{"formula": "a free-standing (011) film of 8 cation layers cut from monoclinic (P21/c) Hf0.5Zr0.5O2", "case": "Hf and Zr in alternate planes, with 1 NH3 taken up on each face per 38 Å² cell", "xc": "r2SCAN+rVV10", "remark": "not checked against measurements; sensitive to the arrangement of H", "mean bond length of NH2 bound to 2 cations (at the face with the lower vacuum level) [Å]": 2.31, "mean Bader charge of NH2 bound to 2 cations (at the face with the lower vacuum level) [e]": -0.60, "mean bond length of O bound to 3 cations (at the face with the lower vacuum level) [Å]": 2.11, "mean Bader charge of O bound to 3 cations (at the face with the lower vacuum level) [e]": -1.32, "mean bond length of OH bound to 1 cation (at the face with the lower vacuum level) [Å]": 1.96, "mean Bader charge of OH bound to 1 cation (at the face with the lower vacuum level) [e]": -0.66}